According to binary-encounter-Bethe (BEB) theory on G0W0 levels//ωB97X-D3(BJ), gaseous PdCpF (name: (cyclopentadienyl)fluoropalladium) (remark: not checked against measurements; a ground state's spin is unsure) has a Maxwellian EII rate coefficient at kT_e = 2 eV of 5.6e-16 m³/s, a Maxwellian EII rate coefficient at kT_e = 3 eV of 4.1e-15 m³/s, a Maxwellian EII rate coefficient at kT_e = 5 eV of 2.5e-14 m³/s and a Maxwellian EII rate coefficient at kT_e = 10 eV of 1.3e-13 m³/s.
According to rev-vdW-DF2, an ordered monolayer of the sulfonic acid C8H18O3S (R-SO3H → RSO3* + H*, R = octyl, H* on a surface anion) on bare tetragonal SrTiO3(001), TiO2-ended (surface density 4.95 molecules per nm², 3 in each cell) (remark: this kind of calculation missed its lab check; such tilts were far too large) has a mean tilt angle θ of the tails relative to the surface normal of 29.3 deg.
At the r²SCAN level, GaAlAs2:Zn (P-4m2, 12.5% of Ga sites, [Zn] = 1.4×10²¹ cm⁻³) (neutral dopants arranged periodically in an ordered alloy, fixed undoped r2SCAN cell, without spin-orbit interaction) (remark: not checked against measurements) shows an energy separation of the Γ valley from the lowest conduction band minimum in the undoped crystal of 0.074 eV, a doping-induced shift of the Γ valley relative to the conduction band edge of -0.004 eV, an energy of the conduction valley at 0.94 of the way from Γ to M relative to the band edge in the undoped host of 0.303 eV and a change upon doping in the energy offset from the CBM of the conduction valley at fractional position 0.94 on the path from Γ to M of -0.048 eV.
At the RPBE level, a 3-atom Au nanocluster on W(110) with O occupying threefold hollows in a (2×1) superstructure at 50% of a monolayer (lowest-energy geometry found, no chemical reaction with the support) (remark: the same calculation in r2SCAN+rVV10 missed its lab check) shows an Eb = [n E_adatom/slab − E_cluster/slab − (n − 1) E_slab]/n of 0.07 eV, an E_detach (one atom to an isolated adatom) of 0.15 eV, an energy per atom relative to the bulk metal of 0.02 eV and an Eb/n relative to isolated gas-phase atoms (positive = bound) of 2.44 eV.
At the r2SCAN-D4/SMD//B3LYP-D4 level, the aqueous cleavage of the Zn-O bond of Zn(OH)(H2O)2-OZn(OH)(H2O)2 (a cluster model of an oxide of In, Ga, Zn or Sn, such as IGZO or ITO) by H2O2 (keeping its O-O bond) (pathway with the entering group first bound to the metal, at 1 M etchant with 3 more explicit waters) (remark: this method missed its lab check; includes the metal's uptake of water; the metal may hold too few waters; forms with a further bridge, which can be much lower, were left out) shows a ΔG of the intermediate vs. separated reactants (bond intact, new ligand other than H2O on the metal, 25 °C) of -19.5 kJ/mol and a Gibbs free energy of the product complex relative to the separated reactants at 25 °C of -7.2 kJ/mol.
At the rev-vdW-DF2 level, AlCl4 adsorbed on Al/Cu-terminated θ-CuAl2(101) (remark: some starts fell apart, so it may be short-lived) shows a d(Cl_ads–Al_surf), shortest of 2.42 Å and a maximum Al–Cl bond distance in the adsorbate of 2.27 Å.
At the r2SCAN+rVV10 level, the reaction SiH2CH3* + H* → SiH2* + CH4(g) (elimination from an adsorbed fragment; the group's CH3 leaves with the other site's H) at two bonded surface atoms (Ge-SiH2CH3 and Ge-H) on otherwise H-covered Ge(110) (1.36 nm² cell) (remark: not checked against measurements) shows an activation energy relative to the initial point of the path of 2.55 eV.
According to HSE, Y-site Ge in cubic Y2O3 (Ia-3, cubic) (charge 0, spin 1/2, on the Y site with 6 O at a mean 2.28 Å, about C3 symmetry, nucleus: Y with 6 O at 2.24 to 2.35 Å, 3.79 Å from the atom with the most spin, mean of 3 alike) (remark: this charge is never the stable one; the isotropic part lacks core polarization) has an isotropic hyperfine constant a of yttrium-89 of -5.43 MHz and a ⁸⁹Y uniaxial hyperfine constant (A∥ − a_iso)/2 of -0.61 MHz.
At the r2SCAN-D4/SMD//B3LYP-D4 level, aqueous scission of the Si-Si bond in SiHF-Si by HF together with H3O⁺ on the edge of a 10-atom silicon cage terminated with H, a cluster model of Si (100) (3 additional explicit water molecules, 1 M preassociated etchant, alternative associative pathway, not the lowest path found) (remark: this method missed its lab check; the vibrations don't confirm a saddle) shows an activation free energy at 25 °C (largest rise from the reactants or any earlier minimum) of 113.9 kJ/mol.
According to DD-PBE0 on HSE06 geometries, an Y–F defect pair (Y_Hf–F_O) in ordered Hf0.5Zr0.5O2 (Pc, monoclinic) (polar orthorhombic phase, Hf and Zr in alternate (001) planes, charge -1, spin 1/2, on the O site with 1 Hf and 2 Zr at a mean 2.11 Å, about C1 symmetry, nucleus: Y with 7 O at 2.15 to 3.00 Å and 1 F at 2.32 Å, part of the defect, 3.9 Å from the atom with the most spin) (remark: hardly checked against measurements for such a metal; this charge is never the stable one; the isotropic part lacks core polarization) has an isotropic hyperfine constant a of yttrium-89 of 0.00 MHz and a ⁸⁹Y uniaxial hyperfine constant (A∥ − a_iso)/2 of -0.07 MHz.
According to HSE, Al-site Sb in cubic ordered Ga0.75Al0.25P (P-43m, cubic) (alloy with an ordered atomic arrangement) has a highest stable defect charge state of 2 e and a lowest stable net charge of 0.00 e.
At the rev-vdW-DF2 level, zirconium replacing one tantalum atom 0.9 Å below the nitrogen-terminated (10-11) face of ε-phase TaN (remark: this method missed its lab check on pure metals) shows a substitution energy of Zr for Ta relative to bulk Zr and bulk Ta of -1.06 eV and an energy of segregation from the corresponding site 3.3 Å deep to this site (negative if favorable) of -0.46 eV.
According to GGA-PBEsol, the band of the Si-O stretch of OH bonded to Hf and Si (one mode per cell) at the reacting site after the step O-HfCl(OH)2* + H2O → O-Hf(OH)3* + HCl (earlier: HfCl4 binds at O-H and loses Cl as HCl, then H2O replaces the grafted group's Cl with OH, releasing HCl (twice)) on α-cristobalite SiO2(101) with 4.9 single silanols per nm² (1.6 nm² cell) (remark: the product may have lower forms) has an average bond length for the stretching mode of 1.679 Å.
According to r²SCAN, a Ga atom (bonded to 4 O; 3.53 Å from the defect) at interstitial H (charge -1; as H on metal; nearest metals Ga at 1.6 Å, Ga at 3.3 Å, Ga at 3.4 Å, Ga at 3.5 Å and Ga at 3.5 Å) in amorphous GaZnO_x (Ga/Zn = 2/1) (remark: such values missed their lab check; a learned potential made the glass; usually not the lowest form at this charge) has a NQCC C_Q for Ga-71 of -14.7 MHz and an asymmetry parameter η of the electric field gradient tensor of 0.89.
According to HSE06 ΔSCF on r2SCAN+rVV10 geometries, an O atom (in OH; bonded to H, and to 2 Si of the surface) of reacted H2O2 (split into 2 × OH (on Si)) on Si0.5Ge0.5(100)-(2×1), with one Cl on each dimer atom (coverage 0.82 per nm²) (remark: one random arrangement of the alloy; other products may be lower) has an O 1s BE (vs. E_vac of the adsorbate-free surface, one-point calibration to experiment) of 538.46 eV.
According to r2SCAN with semicore states, an O atom (bonded to 3 Ga at 1.88 to 1.93 Å) in amorphous InGaO_x (In/Ga = 1/1) (quenched structure 7, no defects) (remark: such values missed their lab check; a learned potential made the glass) has a ¹⁷O quadrupole coupling C_Q (eQV_zz/h) of 5.07 MHz.
According to r²SCAN, an O atom (bonded to 1 In, 1 Ga and 2 Zn; 2.54 Å from the defect) at interstitial H (charge +1; as a hydroxyl; nearest metals Ga at 2.4 Å, In at 2.6 Å, In at 2.7 Å, Zn at 2.8 Å and In at 3.0 Å) in amorphous In-Ga-Zn-O (In:Ga:Zn = 3:1:1) (remark: not checked against measurements; a learned potential made the glass; without the cell's charged background, about 0.2 eV higher per unit of positive charge; with the core hole its sign may differ) has an O 1s XPS binding energy shift (initial-state approximation) referenced to the mean of all O sites in the defect-free film of 0.26 eV and a ΔEB(O 1s, initial state) with respect to the same site in the defect-free cell of 0.05 eV.
According to B3LYP-D4/C-PCM, transition state 2 along the aqueous HF + HCl pathway cleaving Si-N in Si(OH)2F-NHSiH3, a cluster representing silicon nitride (3 further explicit waters, etchant at 1 mol/L, its parts already together, associative path; at this point: Si-N breaks) has a d(Si–N) for the bond to the leaving group of 2.846 Å and a magnitude of the imaginary frequency ν‡ of 70 cm⁻¹.
At the r2SCAN+rVV10 level, the reaction Ge-Se + H2 → Ge-H + H-Se of one molecule with one Ge-Se bond in a-GeSe2 (in the pre-reactive complex for attack at Ge in 4-fold Se coordination, at a typical 2.38 Å bond to a leaving Se that links 2 Ge at an angle of 80°) (remark: a learned potential made the glass) shows a net charge on the attacked Ge by Bader partitioning of 1.00 e, a Bader charge of the leaving selenium of -0.51 e, a partial charge (Bader) on the attacking H of the molecule of 0.00 e and an AIM charge on the hydrogen atom being transferred of -0.01 e.
At the GGA-PBEsol level, Ag-site W impurity at the edge dislocation (b = 1/2⟨110⟩) in cubic Ag (Fm-3m, cubic) (b = 1/2⟨110⟩, line direction ⟨112⟩, slip plane (111), defect spacing of 9.9 Å along the line) (remark: the same calculation in r2SCAN missed its lab check; only the best place tried, as it's hardly bound or is repelled) shows a defect–dislocation binding energy, positive for attraction of -0.01 eV.
At the r2SCAN with a full core hole level, an O atom (neighbours Ga at 1.86 Å (which has 4 O), In at 2.06 Å (6 O), In at 2.09 Å (6 O)) in amorphous InGaO_x (In/Ga = 2/1) (pristine structure from quench run 7, 1 eV line broadening, absolute energy scale set by the measured peak of ZnO) (remark: such values missed their lab check; a learned potential made the glass) shows a rising-edge energy at 0.25 Mb in the O K-edge absorption spectrum of 531.80 eV, an intensity-weighted mean energy of the O K-edge absorption (528–548 eV) of 538.77 eV, a position of the 1st of 2 absorption peaks at the O K edge of 533.1 eV and an energy position of oxygen K-edge XANES peak 2 of 2 of 537.9 eV.
At the r2SCAN+rVV10 level, the band of the Al-Mo stretch of Mo bonded to three Al, two Cl and two O (mixed with the motion of the slab's own bonds; one mode per cell) at the reacting site after the step MoO2Cl2 → MoO2Cl* + Cl* on bare Al(111) (1.1 nm² cell) (remark: the product may have lower forms; less sure, as it couples to atoms that were held) shows a contribution of the assigned motion to the band of 55 %.
At the r²SCAN level, (100) cleavage with In replacing Mo atoms at the fracture plane in cubic Mo (Im-3m, cubic) (2.52 In atoms/nm² (1 per 4 primitive surface cells), charge-neutral supercell, cleaved between atomic layers 1.58 Å apart, In on the relaxed cleavage surface) (remark: r2SCAN probably overstates the clean faces' magnetism) shows a partial charge on indium from Bader analysis of -0.12 e, a shortest indium-molybdenum distance of 2.959 Å and a vertical position of In with respect to the outermost host atom (positive outward) of 0.55 Å.
According to transition-state theory with Eckart tunneling on PW6B95-D3(BJ)//ωB97X-D3(BJ), the gas-phase insertion GeCl4 + SiHCl → GeCl3SiHCl2 (remark: the same calculation in ωB97M-V missed its lab check on rates; may be far slower at low pressure) has a log10(k∞/cm³ molecule⁻¹ s⁻¹) at 100 °C of -13.5, a log10(k∞/cm³ molecule⁻¹ s⁻¹) at 200 °C of -13.7, a log10(k∞/cm³ molecule⁻¹ s⁻¹) at 300 °C of -13.7 and a log10(k∞/cm³ molecule⁻¹ s⁻¹) at 400 °C of -13.7.